DFT results

[TASK] a Si vacancy with added H near the interface of SiO2 on the polar faces of 4H-SiC, 3.2 Å into the 4H-SiC from interface 1, the Si face, (0001), of 4H-SiC against SiO2 (remark: one site in one model; one charge is only metastable; the defect moves or rebonds away from this site; the same calculation in HSE06 missed its lab check): E_t − E_v (+2/+1), 4H-SiC = -0.35 eV